Computed values

At the HSE06 level, substitutional iron on the silicon site in a-Si–N–O (40 at.% Si, 40 at.% N and 20 at.% O) (⟨…⟩ over sites) (remark: this method missed its lab check in oxides; a learned potential made the glass; only 2 of 6 sites gave a value) shows an E_vert(+1→0) referenced to the valence band maximum of 0.80 eV and an energy separation from the vertical +1 → 0 level up to the conduction band edge of 4.09 eV.